First-principles data

r2SCAN+rVV10 run on O2Pr2Te (I4/mmm) finished: ΔHf = -3.18 eV atom⁻¹
r²SCAN run on scheelite-type GeO4Th finished: ΔHf = -3.01 eV atom⁻¹
r2SCAN+rVV10 run on Sr3Ga2O5(OH)2·2H2O (C2), no spin finished: ΔHf = -1.99 eV atom⁻¹
r2SCAN+U run on As2CsFe2O7 (P1) finished: ΔHf = -1.66 eV atom⁻¹
PBEsol run on O12Pb2Th5 (C2/m) finished: ΔHf = -3.31 eV atom⁻¹
r2SCAN+U run on KBiTi2O6 (Pmm2) finished: ΔHf = -2.69 eV atom⁻¹
r2SCANh run on Cu2LuO4Sc (P-3m1) finished: ΔHf = -2.61 eV atom⁻¹
r2SCAN+rVV10 run on Ca2MgF6 (Immm) finished: ΔHf = -4.08 eV atom⁻¹
r2SCAN+U run on NiO5PTi (C2/c) finished: ΔHf = -2.47 eV atom⁻¹
r²SCAN run on gahnite (Al2O4Zn) finished: ΔHf = -2.90 eV atom⁻¹; vs measured: formation enthalpy -2067 kJ/mol, or -3.06 eV/atom (cubic)
r2SCAN+rVV10 run on ClFO2 (P1) finished: ΔHf = -0.30 eV atom⁻¹
r²SCAN run on Cs3LuCl6 (I4/m) finished: ΔHf = -2.45 eV atom⁻¹
r²SCAN run on ThCuAsO (P4/nmm) finished: ΔHf = -2.11 eV atom⁻¹
r²SCAN run on LiTiSi2O6 (C2/c) finished: ΔHf = -2.97 eV atom⁻¹
PBE run on LiNa3Pt2S6 (C2/m) finished: ΔHf = -0.77 eV atom⁻¹
r2SCAN0 run on ErNaO8S2 (P2_1/m) finished: ΔHf = -2.31 eV atom⁻¹
r2SCAN+rVV10 run on NaTlTe2 (I-42d) finished: ΔHf = -0.47 eV atom⁻¹
r²SCAN run on Fe2N (P-1) finished: ΔHf = -0.02 eV atom⁻¹; vs measured: Fe2N (orthorhombic, Pbcn): formation enthalpy -3.8 kJ/mol, or -0.0131 eV/atom (298 K)
r²SCAN run on Ca3Mn2Ni7 (R-3m) finished: ΔHf = -0.14 eV atom⁻¹
r²SCAN run on Au5Cs4Na (Amm2) finished: ΔHf = -0.29 eV atom⁻¹
r2SCAN+rVV10 run on Cs3NaO18Pb8 (R-3m) finished: ΔHf = -1.18 eV atom⁻¹
PBE run on LaCuS2 (Pnma) finished: ΔHf = -1.42 eV atom⁻¹
r²SCAN run on CoHfN (P4/nmm) finished: ΔHf = -1.26 eV atom⁻¹
PBE run on C15 Ir2La finished: ΔHf = -0.70 eV atom⁻¹
r2SCAN0 run on rock-salt KCl (Fm-3m) finished: ΔHf = -2.26 eV atom⁻¹; vs measured: formation enthalpy -2.2633 eV/atom (298.15 K)
PBE run on CoBe4B (F-43m) finished: ΔHf = 0.06 eV atom⁻¹
r2SCAN+rVV10 run on AlInNa2Se4 (I-4) finished: ΔHf = -1.09 eV atom⁻¹
PBE run on CrDyO4 (I4_1/amd) finished: ΔHf = -2.64 eV atom⁻¹
r2SCAN+rVV10 run on Ca2F6Sr (P-3m1) finished: ΔHf = -4.29 eV atom⁻¹
r2SCAN+rVV10 run on H6MgTh2 (I4/mmm) finished: ΔHf = -0.45 eV atom⁻¹
r2SCAN+rVV10 run on AuCdCsS2 (Cmme) finished: ΔHf = -0.88 eV atom⁻¹
r2SCAN+rVV10 run on RbAuBr3Cl (P-1) finished: ΔHf = -0.94 eV atom⁻¹